1. Al2Ti3 (R-3m, rhombohedral): r2SCAN+rVV10 near-Fermi-level density of states (DOS, window half-width ≈ 0.4 eV) 0.624 states/eV per atom, spin polarisation in the vicinity of the Fermi level -10.34 %, maximum atom-resolved spin moment 0.844 μB
2. Ga2Hg3ZnV2 (Fmmm, orthorhombic): DFT-LDA cell volume per atom 15.8 Å³/atom
3. Zr4HfC4N (I4/mmm, tetragonal): HSE06 hybrid DFT (remark: doubtful: it includes the strain energy of another functional's geometry) ΔHf -1.22 eV atom⁻¹
4. In4Ag5 (P-1, triclinic): r2SCAN+D3(BJ) near-Fermi-level density of states (DOS, window half-width ≈ 0.2 eV) 0.310 states/eV per atom